Computed values

r²SCAN+rVV10 gives Fr2CdSnPo4 (C2, #5) a formation energy per atom of -0.6 eV/atom.

DFT-r2SCAN predicts that Eu2CdAs2 (Cmc2_1, #36) has a formation energy per atom of -1.1 eV/atom.

DFT-r2SCAN predicts that W2CrB6 (Cmcm, #63) has a formation energy per atom of -0.3 eV/atom.

DFT-r2SCAN predicts that anticotunnite Rb2S has a formation energy per atom of -1.2 eV/atom. When Rb2S (Fm-3m) is measured, the formation enthalpy is -361 kJ/mol, or -1.25 eV/atom (298 K).